| formula | symmetry | theory | ΔHf [eV/atom] |
|---|---|---|---|
| Hf2TeSe | Pc | MS-B86bl | -0.86 |
| monoclinic TaAlO₄ | C2/m | hybrid DFT (HSE06) | -3.06 |
| orthorhombic Sc₃GeSe₂ | Immm | rSCAN | -1.62 |
| monoclinic LaHTeS | Pm | hybrid DFT (HSE06) | -1.27 |